Relaxed structures from a DFT study of the aqueous cleavage of the Ti-N bond of Ti(OOH)(OH)2-NHTi(OH)3 (a cluster model of titanium nitride in peroxide) by OH⁻; 3 further explicit waters, hydrolysis

They can include metastable forms and fragments. Learned potentials proposed many of the starting structures.

The products' complex (14 H, 1 N, 11 O and 2 Ti atoms, charge -1, singlet), relaxed in B3LYP-D4 in a continuum of water:
28
pbc="F F F"
O 0.06 2.485 -0.877
O -1.232 1.95 -1.337
Ti 0.243 1.484 -2.491
O 2.096 1.945 -2.569
O 0.289 -0.317 -2.411
N -1.631 -2.416 1.849
Ti -0.044 -0.816 1.522
O -1.849 0.181 0.543
O 1.286 -1.842 2.326
O 0.104 -1.704 -0.191
O -0.413 1.976 -4.156
O 0.937 0.666 0.999
O 3.242 0.335 -0.554
O -0.766 -0.1 3.111
H -1.368 -3.322 1.451
H 2.382 2.802 -2.22
H -2.515 -2.147 1.411
H -1.829 -2.582 2.838
H 2.916 0.864 -1.316
H 1.401 -1.757 3.285
H -0.406 -2.493 -0.419
H -0.762 2.861 -4.344
H -2.331 0.703 1.202
H 0.593 1.371 0.397
H 0.241 -0.853 -1.556
H 2.482 0.364 0.069
H -1.496 -0.458 3.634
H -1.632 0.823 -0.194

The reactants' complex (14 H, 1 N, 11 O and 2 Ti atoms, charge -1, singlet), relaxed in B3LYP-D4 in a continuum of water:
28
pbc="F F F"
O -3.139 -0.466 0.46
O -2.671 -1.834 0.392
Ti -0.788 -2.187 0.639
O -0.651 -1.181 2.276
O -0.84 -3.847 0.778
N -0.409 -1.536 -1.344
Ti 0.276 0.452 -1.648
O 0.333 0.567 -3.302
O -1.408 1.061 -0.893
O 1.933 -0.071 -0.814
O -0.725 1.49 1.783
O 1.039 2.486 -1.302
O 1.426 -2.131 0.679
O 1.587 2.743 1.29
H -2.508 0.063 -0.108
H -0.039 -1.465 2.97
H -1.269 -1.653 -1.887
H 0.278 -2.157 -1.781
H -0.664 0.532 2.037
H -1.903 1.744 -1.369
H 2.764 -0.039 -1.311
H -1.03 1.452 0.848
H 0.433 3.203 -1.548
H 1.284 2.643 -0.343
H 1.751 -1.351 0.124
H 1.821 -2.922 0.283
H 2.34 2.173 1.508
H 0.778 2.234 1.581

The reactants' complex (14 H, 1 N, 11 O and 2 Ti atoms, charge -1, singlet), relaxed in B3LYP-D4 in a continuum of water:
28
pbc="F F F"
O 1.848 1.161 -0.379
O 2.56 0.155 0.4
Ti 1.118 -0.724 1.341
O -0.844 -0.675 1.54
O 1.826 -1.774 2.41
N 0.77 -1.924 -0.389
Ti -0.359 -1.115 -2.014
O -0.637 -2.286 -3.162
O -1.89 -1.779 -0.568
O 1.251 -0.188 -2.555
O -1.468 0.436 -2.234
O 1.046 1.041 2.642
O -0.131 3.132 1.483
O -1.887 1.513 0.255
H 1.702 0.69 -1.258
H -1.207 -0.851 2.421
H 0.336 -2.798 -0.08
H 1.688 -2.19 -0.756
H -2.26 0.399 -2.79
H -2.763 -1.403 -0.759
H 1.98 -0.699 -2.936
H -1.762 1.216 -0.681
H 1.921 1.32 2.955
H 0.633 1.856 2.226
H -0.78 2.625 0.922
H 0.493 3.528 0.855
H -1.615 -1.405 0.329
H -1.57 0.739 0.781
